{"formula": "clean Si0.75Ge0.25(001)-2×1", "case": "band of the antisymmetric Si-Cl stretch of Cl bonded to Si (one mode per cell) at the reacting site after the step SiH2Cl2(g) → SiHCl2* + H* (at the two atoms of one dimer (bare Si and bare Si)), 2.4 nm² surface cell", "xc": "rev-vdW-DF2", "remark": "the product may have lower forms", "mean length of the stretching bonds [Å]": 2.073}
{"formula": "N_O in orthorhombic Hf0.5Zr0.5O2 between TiN(111) electrodes with 5.6 extra O per nm²", "case": "interface 1, 1.5 Å from the electrode's outermost plane, site bonded to 2 Hf and 3 Ti, 6.3×10¹³ /cm²", "xc": "LAK", "remark": "one site in one model; the oxide holds a little charge at the Fermi level; only its sign was checked against measurements", "shift of the electron barrier (positive if the effective work function rises) [eV]": 0.08}
{"formula": "otherwise Cl-terminated Si(001)-(2×1)", "case": "reaction Si2H6(g) → SiH3* + SiH3* (dissociative adsorption) at the two atoms of one dimer (bare Si and bare Si), 2.36 nm² supercell", "xc": "r²SCAN+rVV10", "zero-point correction to the activation barrier (from the adsorbed state) [eV]": 0.03, "zero-point correction to the transition-state energy (relative to the separated reactants) [eV]": 0.04, "zero-point correction to the adsorption energy before reaction [eV]": 0.02, "zero-point correction to the reaction energy (from the separated reactants to the product) [eV]": 0.08}
{"formula": "amorphous Al2O3 film surface with an areal OH density of 7.2/nm²", "case": "reaction O-H* + MoO2Cl2 → O-MoO2Cl* + HCl at a full inhibitor layer of dichlorodimethylsilane (bound by SiMe2Cl2 + H* → SiC2H6Cl* + HCl; 3.6 per nm²), less one molecule per cell,, surface cell area 1.11 nm²", "xc": "r²SCAN+rVV10", "remark": "one patch of a glass that a learned potential made; the slab has a lower form", "Bader charge of the reacting O atom at the transition state [e]": -1.35, "Bader charge of the reacting H atom at the transition state [e]": 0.46, "Bader charge of the reacting Mo atom at the transition state [e]": 2.60, "Bader charge of the reacting Cl atom at the transition state [e]": -0.49}
{"formula": "dissociation of adsorbed cyclo[CH(SiH3)CHCHCHCH] into adsorbed Cp and SiH3 on the Ni-terminated (100) surface of δ-Ni2Si (lattice parameters b < a < c)", "xc": "r²SCAN+rVV10//rev-vdW-DF2", "remark": "the same calculation in rev-vdW-DF2 missed its lab check; it probably has a faster way to split", "activation barrier from the adsorbed reactant [eV]": 1.30, "energy of the transition state relative to the gas-phase reactant [eV]": -2.19}
{"formula": "SiO2 on Si(001)", "case": "Si dangling bond (backed by three O) (charge +1; 3.4 Å into the amorphous SiO2 from the interface; nearest its centre are Si at 0.0 Å, O at 1.6 Å and O at 1.6 Å) in a stack", "xc": "PBEsol on HSE06 geometries", "remark": "atoms' shifts narrowly missed their lab check; one small model of the interface", "initial-state Si 2p binding-energy shift caused by the defect (one atom 3.1 Å from the defect's centre) [eV]": 0.88, "initial-state Si 2p binding-energy shift caused by the defect (one atom 3.2 Å from the defect's centre) [eV]": 1.50, "initial-state O 1s binding-energy shift caused by the defect (one atom 3.2 Å from the defect's centre) [eV]": 1.01, "initial-state O 1s binding-energy shift caused by the defect (one atom 3.4 Å from the defect's centre) [eV]": 1.37, "initial-state O 1s binding-energy shift caused by the defect (one atom 3.5 Å from the defect's centre) [eV]": 0.63, "initial-state O 1s binding-energy shift caused by the defect (one atom 3.6 Å from the defect's centre, the lower in value of 2 sorts there) [eV]": 0.68}
{"formula": "monoclinic HfO2", "sg": "P21/c", "case": "Li on Hf's site, charge -2, spin 1/2, about C1 symmetry, nucleus: Hf with 7 O at 2.03 to 2.22 Å, 2.14 Å from the atom with the most spin", "xc": "r²SCAN on HSE06 geometries", "remark": "this charge is never the stable one; the isotropic part lacks core polarization", "isotropic ¹⁷⁷Hf hyperfine coupling a [MHz]": -21.7, "axial ¹⁷⁷Hf hyperfine coupling b (A∥ = a + 2b) [MHz]": -0.84}
{"formula": "dissociation step MoO(N(CH3)2)(ad) → MoO(ad) + N(CH3)2(ad) on the Mo(111) slab", "xc": "r²SCAN+rVV10//rev-vdW-DF2", "remark": "the same calculation in rev-vdW-DF2 missed its lab check", "activation barrier from the adsorbed reactant [eV]": 0.75}
{"formula": "dehydrated amorphous SiO2 with strained, exposed Si sites and 1.4 free OH/nm²", "case": "C atom (in C5H13AlO; bonded to 3 H and C; one of 2 alike) of reacted AlMe2(OiPr) (inserted into a surface Si-O bond), surface coverage 0.69 nm⁻²", "xc": "PBEsol ΔSCF on r²SCAN+rVV10 geometries", "remark": "its lab check passed, but had no case like this; one small patch, and a learned potential made the glass; the surface is metastable, as it has a lower form; other products may be lower", "core-level C 1s binding energy (from the vacuum level of the adsorbate-free surface, calibrated to one measured line) [eV]": 291.13}
{"formula": "beta-silicon carbide", "case": "B-for-C substitution, 3C polytype, charge +1, spin 1, about C3v symmetry, nucleus: Si with 4 C at 1.88 to 1.89 Å, 3.64 Å from the atom with the most spin, mean of 3 alike", "xc": "HSE06", "remark": "the ground state is unsure; the isotropic part lacks core polarization", "isotropic ²⁹Si hyperfine coupling a [MHz]": 3.91, "axial ²⁹Si hyperfine coupling b (A∥ = a + 2b) [MHz]": -0.14}
{"formula": "amorphous 3:1:1 indium-gallium-zinc oxide", "case": "O atom (bonded to 3 In and 1 Ga; 2.98 Å from the defect) at an O vacancy holding two H (charge 0; as two H on metals; the missing O was bonded to 2 In and 2 Zn; nearest metals Zn at 1.9 Å, In at 2.2 Å, Zn at 2.5 Å, In at 2.5 Å and Zn at 3.0 Å)", "xc": "HSE06 on r²SCAN geometries", "remark": "such values missed their lab check; a learned potential made the glass", "quadrupole coupling C_Q of ¹⁷O [MHz]": -1.60}
{"formula": "H3O⁺-mediated Si–O bond hydrolysis in Si(CH3)2(OH)–OSiH3 (low-k SiCOH cluster model) in aqueous solution", "case": "3 additional explicit water molecules, 1 M etchant, direct pathway without an adduct, not the lowest path found", "xc": "ωB97M-V/C-PCM//B3LYP-D4", "remark": "this method missed its lab check; probably too high, as the hydronium must stay beside the bond", "Gibbs energy barrier at 25 °C (largest rise from the reactants or any minimum reached first) [kJ/mol]": 98.6}